At the ωB97M-V/SMD//B3LYP-D4 with 12 explicit outer waters level, the [Sc(HPO4)(H2O)5]⁺ cation in water (pentagonal bipyramidal, singlet, ligand bound by 2 phosphoryl O, protonated at phosphoryl O; ligand, in any protonation state: phosphate) shows a total charge on the outer waters from IAO population analysis of 0.48 e.